With r2SCAN+rVV10 with HSE06 band edges, we obtain for VN(100) deposited on AlSb(100) (remark: this method failed a lab check: a barrier's change between two metals on one substrate) an electron barrier of 1.15 eV and a hole barrier of 0.400 eV.
With r2SCAN+rVV10, we obtain for Cu(111) on a PbF2(111) substrate (remark: this method failed a lab check: a work of adhesion's change between two substrates) a work of separation of 0.650 J/m², a work of adhesion (at most twice the metal's surface energy) of 0.654 J/m² and a contact angle of 130 degrees.
Calculations on Mg(0001)/Bi(0001) with r2SCAN+rVV10 yield a work of separation of 0.603 J/m², a shortest distance across of 2.95 Å and a contact potential of -0.247 eV.
Calculations on CaB2O4(001)/rhombohedral MoS2(0001) with r2SCAN+rVV10 yield a work of separation of 0.288 J/m², a shortest distance across of 2.98 Å and an interface dipole of 0.0905 eV.
With r2SCAN+rVV10, we obtain for VTc(110)/Ti2AlC(0001) a work of separation of 5.27 J/m², a shortest distance across of 2.59 Å and a contact potential of -0.0195 eV.
Calculations on Pd(100) deposited on Ca4P2O(001) with r2SCAN+rVV10 with HSE06 band edges (remark: this method failed a lab check: a barrier's change between two metals on one substrate) yield an electron barrier of 0.748 eV and a hole barrier of 1.29 eV.
With r2SCAN+rVV10, we obtain for Pm-3m LaCd(100) on P42/nmc ZrO2(001) a shortest distance across of 2.27 Å and an interface dipole of -1.13 eV.
Calculations on NaNiSbO4 in Imma with r2SCAN meta-GGA yield a shear modulus of 44 GPa and a Young's modulus of 117 GPa.
Calculations on I4/mmm MoSi2(101) on P21/c As2Se3(010) with r2SCAN+rVV10 yield a shortest distance across of 2.26 Å and an interface dipole of 0.310 eV.
Calculations on TaNbC2 in R-3m with r2SCAN meta-GGA (remark: the crystal is unstable) yield an energy given off on taking up solid Ni of 0.15 eV per Ni atom.
Calculations on P42/mnm MnF2(110) on Fm-3m MgO(100) with r2SCAN+rVV10 with HSE06 band edges yield a valence offset (film less substrate) of 0.134 eV and a conduction offset (film less substrate) of -1.74 eV.
Calculations on Fm-3m ErAs(100) on Fm-3m ScN(100) with r2SCAN+rVV10 yield a shortest distance across of 2.36 Å and an interface dipole of 0.622 eV.